* Na2Ta2SeS3 (P3m1, no. 156), (11-20) surface, 6.8 Å slab: r²SCAN (remark: doubtful: it includes the strain energy of another functional's geometry) surface energy 1.20 J/m²
* MnFe8 (I4/mmm, no. 139), (110) surface, 5.9 Å slab: GGA-PBEsol surface energy 3.01 J/m²